r2SCAN gives YB3O6 [Ibam, No. 72] an incompressibility of 152 GPa. r2SCAN gives MnCr4V3 [P4/mmm, No. 123] a ħω_p of 4.20 eV, a root-mean-square Fermi velocity of 3.59 ×10⁵ m/s, a ρ_0 × λ of 11.2 ×10⁻¹⁶ Ω m², a lowest free-carrier plasma energy of 2.86 eV, a largest principal plasma frequency of 4.73 eV and a ρ_0λ along the best axis of 8.81 ×10⁻¹⁶ Ω m². r2SCAN+U+rVV10 predicts that PaCrCl6 [C2/m, No. 12] has a magnitude of m_s(Cr) with SOC of 3.44 Bohr magnetons, a magnitude of m_s(Pa) with SOC of 0.89 Bohr magnetons and a total spin magnetization with SOC of 4.93 μB per formula unit. r2SCAN predicts that MgAlO5As [C2/c, No. 15] has a calculated E_g^dir of 3.50 eV. HSE06 gives orthoferrite FeEuO3 a magnitude of the largest Eu magnetic moment within atomic spheres of 5.90 Bohr magnetons and a magnitude of the largest Fe magnetic moment within atomic spheres of 3.98 Bohr magnetons. r2SCAN+rVV10 predicts that La2MgCBi [P4/mmm] has a σ_abs/V for a small spherical nanoparticle in water at λ = 400–700 nm of 12 μm²/μm³ and a σ_abs/V for a small spherical nanoparticle in water at λ = 700–1350 nm of 7.6 μm²/μm³. r2SCAN predicts that BaCl2·H2O [Pnma] has an electron effective mass m_e* along the b direction of 0.42 m0, an effective electron mass in the c direction of 0.48 m0 and an electron mass parallel to the a-axis of 0.48 m0. r2SCAN gives UY3Na3S8 [R-3m, No. 166] a net spin moment of 0.00 Bohr magnetons per atom. r2SCAN+U predicts that MnGeO4 [I41md] has a per-atom electron population of the occupied Mn(3d) states of 4.7, a centroid of the occupied Mn 3d PDOS (E_VBM = 0) of -4.43 eV, a per-atom electron population of the occupied Ge(4s) states of 0.6, a centroid of the occupied Ge 4s PDOS (E_VBM = 0) of -8.30 eV, a per-atom electron population of the occupied Ge(4p) states of 0.9 and a centroid of the occupied Ge 4p PDOS (E_VBM = 0) of -5.40 eV. r2SCAN gives SnPtRhNi [F-43m, No. 216] a σ_abs/V for a small spherical nanoparticle in water at λ = 400–700 nm of 16 μm²/μm³ and a σ_abs/V for a small spherical nanoparticle in water at λ = 700–1350 nm of 7.3 μm²/μm³. r2SCAN+rVV10 predicts that Au2Ba3P4 [C2/m, No. 12] has a σ_abs/V for a small spherical nanoparticle in water at λ = 400–700 nm of 15 μm²/μm³ and a σ_abs/V for a small spherical nanoparticle in water at λ = 700–1350 nm of 6.7 μm²/μm³. r2SCAN predicts that KCsCN2 [Cm, No. 8] has a b-axis hole effective mass of 0.93 m0 and a m_h* (19° from c*) of 6.4 m0.